Calculated properties

Compound; System; Functional; Remark; Segregation energy from its most stable form, off the lattice sites beside an empty Ni site, in bulk NiSi2 (negative if bound) [eV]
Ti substituting for Ni at the coincidence interface of Si-terminated NiSi2(111) with O-terminated α-quartz SiO2(0001); Ni replaced by a solute atom 1.3 Å from the interface, coverage one solute per 0.88 nm², 7 and 4 surface cells matched, relative rotation 19.1°, SiO2 strained 2.4% and 2.4%; r²SCAN; "not checked against measurements; an idealized interface, with no sites tried inside the SiO2; the partner has distorted; the two sides sheared, so it depends on the coverage"; -1.95